Calculated properties

Within r2SCAN+rVV10, the reaction O-H* + SiMe3(OMe) + NH3 → O-SiMe3* + MeOH + NH3 (first ligand exchange) on α-cristobalite SiO2(101) surface with a single-silanol density of 4.9 nm⁻² (lateral cell area of 1.63 nm²) (remark: the saddle covers only a later part of the step) is found to have a lower limit of the transition-state imaginary frequency of 87 cm^-1.